First-principles data

LAK on r2SCAN geometries predicts that a Ga atom (bonded to 5 O; to 4 O without the defect; 3.77 Å from the defect) at interstitial H (charge -1; as H on metal; nearest metals Ga at 1.6 Å, Zn at 2.1 Å, Ga at 2.7 Å, Ga at 3.1 Å and Ga at 3.2 Å) in amorphous In-Ga-Zn oxide (In:Ga:Zn = 1:2:1) (remark: such values missed their lab check; a learned potential made the glass; usually not the lowest form at this charge; includes a lasting rearrangement of the glass) has a quadrupole coupling C_Q of ⁷¹Ga of 14.3 MHz.
HSE06 on r2SCAN geometries gives a Ga atom (bonded to 4 O; 3.91 Å from the defect) (the higher in coupling of 2 such) at an O vacancy (charge 0; the missing O was bonded to 2 Ga and 1 Zn; nearest metals Ga at 1.6 Å, Ga at 1.6 Å, Zn at 2.0 Å, Zn at 3.8 Å and In at 3.8 Å) in InGaZnO4 in the amorphous phase (remark: such values missed their lab check; a learned potential made the glass) a quadrupole coupling C_Q of ⁷¹Ga of 12.1 MHz.
DFT-r2SCAN predicts that a Ga atom (bonded to 4 O; 2.90 Å from the defect) at an O vacancy (charge +2; the missing O was bonded to 2 In and 1 Zn; nearest metals In at 2.3 Å, In at 2.6 Å, Zn at 2.8 Å, Ga at 2.9 Å and Ga at 3.4 Å) in amorphous indium gallium zinc oxide with an atomic ratio of In:Ga:Zn = 3:2:1 (remark: such values missed their lab check; a learned potential made the glass) has a quadrupole coupling C_Q of ⁷¹Ga of -20.1 MHz and a field-gradient asymmetry η of 0.43.
LAK on r2SCAN geometries predicts that a Ga atom (bonded to 4 O at 1.80 to 1.89 Å) (the higher in coupling of 2 such) in non-crystalline In-Ga oxide of metal composition In:Ga = 2:1 (melt-quench model no. 1, without defects) (remark: such values missed their lab check; a learned potential made the glass) has a quadrupole coupling C_Q of ⁷¹Ga of 19.1 MHz.
HSE06 on r2SCAN geometries gives a Ga atom (bonded to 5 O; 2.79 Å from the defect) at interstitial H (charge +1; as a hydroxyl; nearest metals Zn at 2.2 Å, Ga at 2.5 Å, Ga at 2.8 Å, Zn at 2.8 Å and In at 3.0 Å) in amorphous indium gallium zinc oxide with an atomic ratio of In:Ga:Zn = 3:1:2 (remark: such values missed their lab check; a learned potential made the glass) a quadrupole coupling C_Q of ⁷¹Ga of -16.7 MHz.
DFT-r2SCAN gives a Ga atom (bonded to 4 O; 3.45 Å from the defect) at interstitial H (charge -1; as a hydroxyl; nearest metals Zn at 2.5 Å, Zn at 2.6 Å, Ga at 2.9 Å, In at 3.4 Å and Ga at 3.5 Å) in amorphous indium gallium zinc oxide with an atomic ratio of In:Ga:Zn = 1:1:2 (remark: such values missed their lab check; a learned potential made the glass; metals trap two of the electrons, and in HSE06 such forms are almost never as stable as charge +1) a quadrupole coupling C_Q of ⁷¹Ga of 9.4 MHz and a field-gradient asymmetry η of 0.85.
DFT-r2SCAN predicts that a Ga atom (bonded to 4 O at 1.82 to 1.88 Å) (the 3rd highest in coupling of 3 such) in non-crystalline In-Ga oxide of metal composition In:Ga = 1:5 (melt-quench model no. 1, without defects) (remark: such values missed their lab check; a learned potential made the glass) has a quadrupole coupling C_Q of ⁷¹Ga of -20.0 MHz and a field-gradient asymmetry η of 0.40.
HSE06 on r2SCAN geometries gives a Ga atom (bonded to 4 O; 3.19 Å from the defect) at interstitial H (charge -1; as H on metal; nearest metals In at 1.8 Å, Ga at 1.9 Å, Ga at 3.2 Å, In at 3.3 Å and Ga at 3.7 Å) in non-crystalline In-Ga oxide of metal composition In:Ga = 1:2 (remark: such values missed their lab check; a learned potential made the glass; usually not the lowest form at this charge) a quadrupole coupling C_Q of ⁷¹Ga of 16.1 MHz.
HSE06 on r2SCAN geometries gives a Ga atom (bonded to 4 O; 2.59 Å from the defect) at interstitial H (charge -1; as H on metal; nearest metals Ga at 1.6 Å, Ga at 1.9 Å, Ga at 2.6 Å, Zn at 2.7 Å and Zn at 3.2 Å) in amorphous Ga-Zn oxide (Ga:Zn = 2:1) (remark: such values missed their lab check; a learned potential made the glass; usually not the lowest form at this charge) a quadrupole coupling C_Q of ⁷¹Ga of -13.9 MHz.
LAK on r2SCAN geometries gives a Ga atom (bonded to 4 O at 1.83 to 1.85 Å) in non-crystalline Ga-Zn oxide of metal composition Ga:Zn = 1:2 (melt-quench model no. 1, without defects) (remark: such values missed their lab check; a learned potential made the glass) a quadrupole coupling C_Q of ⁷¹Ga of -8.0 MHz.
DFT-r2SCAN predicts that a Ga atom (bonded to 4 O at 1.84 to 1.90 Å) (the higher in coupling of 2 such) in amorphous Ga2O3 (defect-free, quenched sample 4) (remark: such values missed their lab check; a learned potential made the glass; the sign means little, as η is near 1) has a quadrupole coupling C_Q of ⁷¹Ga of 15.1 MHz and a field-gradient asymmetry η of 0.96.
HSE06 on r2SCAN geometries gives a Ga atom (bonded to 4 O; 2.91 Å from the defect) at interstitial H (charge +1; as a hydroxyl; nearest metals Ga at 2.5 Å, In at 2.6 Å, Zn at 2.7 Å, Ga at 2.9 Å and Ga at 3.3 Å) in amorphous indium gallium zinc oxide with an atomic ratio of In:Ga:Zn = 1:3:2 (remark: such values missed their lab check; a learned potential made the glass) a quadrupole coupling C_Q of ⁷¹Ga of 11.4 MHz.
HSE06 on r2SCAN geometries gives a Ga atom (bonded to 4 O; 3.70 Å from the defect) at an O vacancy holding one H (charge -1; as H on metal; the missing O was bonded to 3 Ga; nearest metals Ga at 1.5 Å, Ga at 1.7 Å, Ga at 1.9 Å, Ga at 3.3 Å and Ga at 3.5 Å) in non-crystalline Ga-Zn oxide of metal composition Ga:Zn = 5:1 (remark: such values missed their lab check; a learned potential made the glass; metals trap two of the electrons, and in HSE06 such forms are almost never as stable as charge +1) a quadrupole coupling C_Q of ⁷¹Ga of 28.8 MHz.
r2SCAN with semicore states gives a Ga atom (bonded to 5 O at 1.84 to 2.18 Å) in non-crystalline In-Ga oxide of metal composition In:Ga = 1:1 (melt-quench model no. 1, without defects) (remark: such values missed their lab check; a learned potential made the glass) a quadrupole coupling C_Q of ⁷¹Ga of -16.5 MHz.
LAK on r2SCAN geometries predicts that a Ga atom (with a share of the trapped electrons; neighbours O at 2.01, 2.03 and 2.05 Å; nearest metal Zn at 2.62 Å; 1.45 Å from the defect) at an O vacancy (charge 0; the missing O was bonded to 1 In, 1 Ga and 1 Zn; nearest metals Ga at 1.4 Å, Zn at 1.5 Å, In at 2.8 Å, Ga at 3.3 Å and Zn at 3.5 Å) in amorphous indium gallium zinc oxide with an atomic ratio of In:Ga:Zn = 1:1:4 (remark: such values missed their lab check; a learned potential made the glass) has a quadrupole coupling C_Q of ⁷¹Ga of -22.1 MHz and a field-gradient asymmetry η of 0.34.
DFT-r2SCAN gives a Ga atom (bonded to 5 O and 1 H; to 4 O without the defect; 1.87 Å from the defect) at interstitial H (charge -1; as H on metal; nearest metals Zn at 1.6 Å, Ga at 1.9 Å, Zn at 2.3 Å, Ga at 2.8 Å and Ga at 3.0 Å) in amorphous indium gallium zinc oxide with an atomic ratio of In:Ga:Zn = 2:3:1 (remark: such values missed their lab check; a learned potential made the glass; usually not the lowest form at this charge) a quadrupole coupling C_Q of ⁷¹Ga of -18.4 MHz and a field-gradient asymmetry η of 0.60.
LAK on r2SCAN geometries predicts that a Ga atom (bonded to 5 O; 3.88 Å from the defect) at an O vacancy holding two H (charge +2; as one H on metal and a hydroxyl; the missing O was bonded to 1 In, 1 Ga and 2 Zn; nearest metals In at 1.8 Å, Zn at 2.0 Å, Zn at 2.2 Å, Ga at 2.4 Å and Zn at 3.6 Å) in amorphous indium gallium zinc oxide with an atomic ratio of In:Ga:Zn = 2:1:1 (remark: such values missed their lab check; a learned potential made the glass) has a quadrupole coupling C_Q of ⁷¹Ga of 15.0 MHz.
LAK on r2SCAN geometries predicts that a Ga atom (bonded to 5 O; 3.24 Å from the defect) at interstitial H (charge -1; as a hydroxyl; nearest metals Ga at 2.4 Å, Zn at 2.4 Å, Zn at 2.7 Å, Zn at 3.1 Å and Zn at 3.2 Å) in non-crystalline Ga-Zn oxide of metal composition Ga:Zn = 1:1 (remark: such values missed their lab check; a learned potential made the glass; metals trap two of the electrons, and in HSE06 such forms are almost never as stable as charge +1; includes a lasting rearrangement of the glass; the sign means little, as η is near 1) has a quadrupole coupling C_Q of ⁷¹Ga of -14.3 MHz.
DFT-r2SCAN gives a Ga atom (bonded to 4 O; 2.70 Å from the defect) at an O vacancy (charge +2; the missing O was bonded to 1 In and 2 Ga; nearest metals In at 2.2 Å, Ga at 2.7 Å, Ga at 2.8 Å, In at 3.3 Å and Ga at 3.5 Å) in amorphous indium gallium zinc oxide with an atomic ratio of In:Ga:Zn = 1:4:1 (remark: such values missed their lab check; a learned potential made the glass) a quadrupole coupling C_Q of ⁷¹Ga of -22.6 MHz and a field-gradient asymmetry η of 0.71.
r2SCAN with semicore states predicts that a Ga atom (bonded to 4 O at 1.79 to 1.93 Å) in amorphous indium gallium zinc oxide with an atomic ratio of In:Ga:Zn = 5:1:3 (melt-quench model no. 4, without defects) (remark: such values missed their lab check; a learned potential made the glass) has a quadrupole coupling C_Q of ⁷¹Ga of -22.4 MHz.
HSE06 on r2SCAN geometries predicts that a Ga atom (bonded to 5 O; 3.87 Å from the defect) at an O vacancy (charge +2; the missing O was bonded to 3 In and 1 Zn; nearest metals In at 2.3 Å, In at 2.4 Å, In at 2.4 Å, Zn at 2.7 Å and Ga at 3.6 Å) in amorphous indium gallium zinc oxide with an atomic ratio of In:Ga:Zn = 4:1:1 (remark: such values missed their lab check; a learned potential made the glass; includes a lasting rearrangement of the glass) has a quadrupole coupling C_Q of ⁷¹Ga of -12.2 MHz.
DFT-r2SCAN gives a Ga atom (bonded to 5 O; 3.26 Å from the defect) at interstitial H (charge -1; as H on metal; nearest metals Ga at 1.7 Å, Ga at 1.8 Å, In at 2.7 Å, Zn at 3.0 Å and Ga at 3.3 Å) in amorphous indium gallium zinc oxide with an atomic ratio of In:Ga:Zn = 2:1:2 (remark: such values missed their lab check; a learned potential made the glass; usually not the lowest form at this charge) a quadrupole coupling C_Q of ⁷¹Ga of 9.1 MHz and a field-gradient asymmetry η of 0.62.
r2SCAN with semicore states gives a Ga atom (bonded to 5 O at 1.82 to 2.05 Å) in amorphous indium gallium zinc oxide with an atomic ratio of In:Ga:Zn = 1:3:6 (melt-quench model no. 4, without defects) (remark: such values missed their lab check; a learned potential made the glass) a quadrupole coupling C_Q of ⁷¹Ga of -17.8 MHz.
DFT-r2SCAN predicts that a Ga atom (bonded to 4 O; 2.12 Å from the defect) at an O vacancy (charge +2; the missing O was bonded to 1 Ga and 2 Zn; nearest metals Zn at 2.0 Å, Ga at 2.1 Å, Zn at 2.3 Å, In at 3.5 Å and Ga at 3.6 Å) in amorphous indium gallium zinc oxide with an atomic ratio of In:Ga:Zn = 4:2:3 (remark: such values missed their lab check; a learned potential made the glass) has a quadrupole coupling C_Q of ⁷¹Ga of -17.9 MHz and a field-gradient asymmetry η of 0.83.